Simulation summary

| Crystal | System | Method | Remark | ⁶⁷Zn quadrupole coupling constant (C_Q) [MHz] |
|---|---|---|---|---|
| InGaZnO₄ in a low-density amorphous state at 5.53 g/cm³ | Zn atom (bonded to 4 O; 2.49 Å from the defect) at an O vacancy holding two H (charge +2; as one H on metal and a hydroxyl; the missing O was bonded to 1 Ga and 2 Zn; nearest metals Ga at 2.1 Å, Zn at 2.2 Å, Zn at 2.5 Å, Zn at 3.3 Å and Ga at 3.9 Å) | HSE06 on r2SCAN geometries | such values missed their lab check; a learned potential made the glass | -27.1 |